DFT results

When an isolated neutral I–Cs atom pair (lowest-lying state found, measured from the free-atom dissociation limit) is calculated with scalar-relativistic PBE0 (remark: not checked against measurements), the V(r = 2.4 Å) is 0.444 eV, the V(r = 2.6 Å) is -1.732 eV and the V(r = 2.8 Å) is -2.878 eV.

We ran scalar-relativistic CCSD(T) on an isolated neutral H–Rh atom pair (lowest-lying state found, measured from the free-atom dissociation limit) (remark: not checked against measurements) and found that its V(r = 1.2 Å) is -1.355 eV and its V(r = 1.3 Å) is -2.327 eV.

We ran scalar-relativistic ωB97M-V on an isolated neutral Rh–Ag atom pair (lowest-lying state found, measured from the free-atom dissociation limit) (remark: not checked against measurements) and found that its V(r = 1.4 Å) is 37.54 eV, its V(r = 1.5 Å) is 23.89 eV, its V(r = 1.6 Å) is 15.07 eV, its V(r = 1.8 Å) is 5.559 eV, its V(r = 2 Å) is 1.115 eV and its V(r = 2.2 Å) is -0.867 eV.

When an isolated neutral Kr–Ru atom pair (lowest-lying state found, measured from the free-atom dissociation limit) is calculated with scalar-relativistic PBE0 (remark: not checked against measurements), the V(r = 0.8 Å) is 477.5 eV, the V(r = 0.9 Å) is 301.1 eV, the V(r = 1 Å) is 189.7 eV, the V(r = 1.1 Å) is 120.5 eV, the V(r = 1.2 Å) is 77.23 eV and the V(r = 1.3 Å) is 50.22 eV.

We ran scalar-relativistic r2SCAN on an isolated neutral P–Nb atom pair (lowest-lying state found, measured from the free-atom dissociation limit) (remark: not checked against measurements) and found that its V(r = 1.8 Å) is -1.539 eV and its V(r = 2 Å) is -3.532 eV.

We ran scalar-relativistic Hartree-Fock on an isolated neutral P–Pd atom pair (lowest-lying state found, measured from the free-atom dissociation limit) (remark: not checked against measurements) and found that its V(r = 2 Å) is -0.034 eV.

We ran scalar-relativistic LDA on an isolated pair of neutral Ge and Pd atoms (lowest electronic state found, relative to the separate atoms) (remark: not checked against measurements) and found that its V(r = 0.7 Å) is 668.1 eV, its V(r = 0.8 Å) is 408.0 eV, its V(r = 0.9 Å) is 255.1 eV, its V(r = 1 Å) is 159.8 eV, its V(r = 1.1 Å) is 98.20 eV and its V(r = 1.2 Å) is 59.28 eV.

When an isolated pair of neutral Sc and Os atoms (lowest electronic state found, relative to the separate atoms) is calculated with scalar-relativistic ωB97M-V (remark: not checked against measurements; lacks spin-orbit coupling, which matters here), the V(r = 1.6 Å) is 1.844 eV, the V(r = 1.8 Å) is -1.440 eV and the V(r = 2 Å) is -2.532 eV.

We ran scalar-relativistic LDA on an isolated neutral Br–Cd atom pair (lowest-lying state found, measured from the free-atom dissociation limit) (remark: not checked against measurements) and found that its V(r = 0.7 Å) is 819.7 eV, its V(r = 0.8 Å) is 502.6 eV, its V(r = 0.9 Å) is 306.4 eV, its V(r = 1 Å) is 188.2 eV, its V(r = 1.1 Å) is 118.0 eV and its V(r = 1.2 Å) is 75.27 eV.

When an isolated neutral Cu–Bi atom pair (lowest-lying state found, measured from the free-atom dissociation limit) is calculated with scalar-relativistic LDA (remark: not checked against measurements; lacks spin-orbit coupling, which matters here), the V(r = 1.8 Å) is 1.961 eV, the V(r = 2 Å) is -1.320 eV and the V(r = 2.2 Å) is -2.497 eV.

We ran scalar-relativistic r2SCAN on an isolated neutral Cl–Rh atom pair (lowest-lying state found, measured from the free-atom dissociation limit) (remark: not checked against measurements) and found that its V(r = 1.2 Å) is 38.75 eV, its V(r = 1.3 Å) is 23.26 eV, its V(r = 1.4 Å) is 13.33 eV, its V(r = 1.5 Å) is 6.896 eV, its V(r = 1.6 Å) is 2.733 eV and its V(r = 1.8 Å) is -1.567 eV.

We ran scalar-relativistic MP2 on an isolated neutral Cl–Ti atom pair (lowest-lying state found, measured from the free-atom dissociation limit) (remark: not checked against measurements) and found that its V(r = 0.2 Å) is 7288.3 eV, its V(r = 0.25 Å) is 4691.2 eV, its V(r = 0.3 Å) is 3110.0 eV, its V(r = 0.35 Å) is 2120.8 eV, its V(r = 0.4 Å) is 1501.7 eV and its V(r = 0.45 Å) is 1098.4 eV.

When an isolated pair of neutral Be and I atoms (lowest electronic state found, relative to the separate atoms) is calculated with scalar-relativistic MP2 (remark: not checked against measurements), the V(r = 1 Å) is 50.56 eV, the V(r = 1.1 Å) is 34.20 eV, the V(r = 1.2 Å) is 22.61 eV, the V(r = 1.3 Å) is 14.30 eV, the V(r = 1.4 Å) is 8.400 eV and the V(r = 1.5 Å) is 4.285 eV.

We ran scalar-relativistic MP2 on an isolated neutral Te–Bi atom pair (lowest-lying state found, measured from the free-atom dissociation limit) (remark: not checked against measurements; lacks spin-orbit coupling, which matters here) and found that its V(r = 2 Å) is 3.813 eV, its V(r = 2.2 Å) is -0.343 eV and its V(r = 2.4 Å) is -1.954 eV.

When an isolated neutral Ar–Mn atom pair (lowest-lying state found, measured from the free-atom dissociation limit) is calculated with scalar-relativistic ωB97M-V (remark: not checked against measurements), the V(r = 1.1 Å) is 49.97 eV, the V(r = 1.2 Å) is 34.37 eV, the V(r = 1.3 Å) is 23.89 eV, the V(r = 1.4 Å) is 16.66 eV, the V(r = 1.5 Å) is 11.78 eV and the V(r = 1.6 Å) is 8.275 eV.

We ran scalar-relativistic LDA on an isolated neutral Ca–Y atom pair (lowest-lying state found, measured from the free-atom dissociation limit) (remark: not checked against measurements) and found that its V(r = 1.2 Å) is 59.90 eV, its V(r = 1.3 Å) is 40.69 eV, its V(r = 1.4 Å) is 27.61 eV, its V(r = 1.5 Å) is 18.67 eV, its V(r = 1.6 Å) is 12.54 eV and its V(r = 1.8 Å) is 5.540 eV.